Computed values

triclinic Ba2Ru7O18 [P-1], gold substitutional on ruthenium (site 4 of 4), site fraction 1/7
functional: PBEsol
density of states within about 0.4 eV of the Fermi level: 0.584 states/eV per atom
net spin moment of the cell: 0.000 μB
largest spin moment on one atom: 0.000 μB
spin polarisation near the Fermi level: -0.40 %

tetragonal Hf3B2 [P4/mbm]
functional: HSE06
density of states within about 0.4 eV of the Fermi level: 0.676 states/eV per atom

rhombohedral Ta2NiAl3 [R-3m], lead substitutional on aluminum, site fraction 1/12
functional: HSE06
density of states within about 0.4 eV of the Fermi level: 0.341 states/eV per atom

tetragonal CeS2 [P4/nmm], selenium substitutional on sulfur (8-fold site), site fraction 1/16
functional: MGGAC
density of states within about 0.4 eV of the Fermi level: 0.448 states/eV per atom
spin polarisation near the Fermi level: 59.70 %
largest spin moment on one atom: 0.836 μB

rhombohedral Pt2BiSe3 [R-3m], neutral vacancy on the platinum sublattice (6-fold site), 48-atom host supercell
functional: r2SCAN
density of states within about 0.4 eV of the Fermi level: 0.348 states/eV per atom

rhombohedral Pd3SbO8 [R-3m]
functional: MS-B86bl
density of states within about 0.4 eV of the Fermi level: 0.437 states/eV per atom

monoclinic ordered HfTa3Si1.5Ge0.5 [C2]
functional: PBEsol
density of states within about 0.4 eV of the Fermi level: 0.560 states/eV per atom
energy of mixing from HfTa3Si2 and HfTa3Ge2 in the Fmm2 structure: 0.463 meV/atom

trigonal NbWTe4 [P-3m1]
functional: LDA
remark: doubtful: a reported test of magnetic order or of stability may not show what is said of it
density of states within about 0.4 eV of the Fermi level: 0.493 states/eV per atom

monoclinic ordered Zr0.75Ti0.25MoGe [Pm]
functional: r2SCAN
density of states within about 0.4 eV of the Fermi level: 0.464 states/eV per atom
energy of mixing from ZrMoGe and TiMoGe in the Pnma structure: 9.196 meV/atom

Sn3Ge7Si2 [Cm]
functional: r2SCAN+rVV10
density of states within about 0.4 eV of the Fermi level: 0.035 states/eV per atom

tetragonal PtPdAgGa [P4mm], neutral silver-on-platinum antisite, 32-atom host supercell
functional: HSE06
density of states within about 0.4 eV of the Fermi level: 0.215 states/eV per atom

CoNiInSb [Pmma]
functional: PBEsol+SOC
density of states within about 0.4 eV of the Fermi level: 0.710 states/eV per atom
largest spin moment on one atom: 0.849 μB
largest orbital moment on one atom, in size: 0.065 μB

tetragonal Mg3Si2 [P4/mbm], neutral interstitial magnesium, 40-atom host supercell
functional: r2SCAN
density of states within about 0.4 eV of the Fermi level: 0.284 states/eV per atom

tetragonal MgRu2B2 [P4/mbm]
functional: HSE06
density of states within about 0.4 eV of the Fermi level: 0.220 states/eV per atom

VTaO4 [I-4m2], Ni substituting for V, 1 in 5
functional: HSE06
density of states within about 0.4 eV of the Fermi level: 0.081 states/eV per atom
spin polarisation near the Fermi level: 100 %
net spin moment of the cell: 9 μB
largest spin moment on one atom: 1.746 μB

Zr5In [P-62m], Pb substituting for In, 1 in 6
functional: r2SCAN+SOC
density of states within about 0.4 eV of the Fermi level: 0.930 states/eV per atom

cubic ordered Hf0.5Zr0.5Fe2 [F-43m]
functional: PBEsol
density of states within about 0.4 eV of the Fermi level: 0.916 states/eV per atom
spin polarisation near the Fermi level: -14.63 %
largest spin moment on one atom: 1.752 μB

tetragonal SrAg2GaSn [I4mm], neutral gallium-on-silver antisite, 25-atom host supercell
functional: vdW-DF-C09
density of states within about 0.4 eV of the Fermi level: 0.387 states/eV per atom

trigonal ordered Ta2.5Nb1.5CN [P3m1], neutral vacancy on the tantalum sublattice (site 3 of 5), 48-atom host supercell
functional: PBEsol
density of states within about 0.4 eV of the Fermi level: 0.408 states/eV per atom

hexagonal AgCu6In [P-6m2]
functional: HSE06
density of states within about 0.4 eV of the Fermi level: 0.200 states/eV per atom

TiMo2Ge6 [C222], neutral Mo vacancy, 36-atom cell
functional: optB88-vdW
density of states within about 0.4 eV of the Fermi level: 0.423 states/eV per atom

Fe2Hf3Si4 [C2/m], neutral Fe vacancy, 36-atom cell
functional: r2SCAN
density of states within about 0.4 eV of the Fermi level: 0.469 states/eV per atom

hexagonal Zr4RuAlC2 [P-6m2], nitrogen substitutional on carbon, site fraction 1/8
functional: PBEsol
density of states within about 0.4 eV of the Fermi level: 0.544 states/eV per atom

tetragonal Sr3MnFeO7 [I4mm], fluorine substitutional on oxygen (next to 1 Fe and 1 Mn), site fraction 1/28
functional: PBEsol
density of states within about 0.4 eV of the Fermi level: 0.251 states/eV per atom
largest spin moment on one atom: 2.738 μB

ScPtGe [Pnma], neutral Pt interstitial, 24-atom cell
functional: PBEsol
density of states within about 0.4 eV of the Fermi level: 0.382 states/eV per atom

SrNbO3 [R-3m]
functional: vdW-DF-C09
density of states within about 0.4 eV of the Fermi level: 0.238 states/eV per atom

orthorhombic Ag2TeSe4 [Pbam], tantalum substitutional on tellurium, site fraction 1/4
functional: PBEsol
density of states within about 0.4 eV of the Fermi level: 0.451 states/eV per atom

cubic ZrFe4Au [F-43m], manganese substitutional on iron, site fraction 1/16
functional: BLYP
density of states within about 0.4 eV of the Fermi level: 0.961 states/eV per atom
spin polarisation near the Fermi level: -38.64 %
net spin moment of the cell: 32.05 μB
largest spin moment on one atom: 2.543 μB

hexagonal BaPtZn [P63/mmc], neutral vacancy on the platinum sublattice, 36-atom host supercell
functional: r2SCAN
density of states within about 0.4 eV of the Fermi level: 0.442 states/eV per atom

tetragonal MnIr2Al3 [P4/mmm]
functional: LDA
density of states within about 0.4 eV of the Fermi level: 0.387 states/eV per atom
spin polarisation near the Fermi level: -20.26 %
largest spin moment on one atom: 2.138 μB

trigonal CaCuSn [P31m], neutral vacancy on the tin sublattice, 27-atom host supercell
functional: HSE06
density of states within about 0.4 eV of the Fermi level: 0.432 states/eV per atom

cubic V3Co [Pm-3n], lithium substitutional on cobalt, site fraction 1/8
functional: r2SCAN+rVV10
density of states within about 0.4 eV of the Fermi level: 0.972 states/eV per atom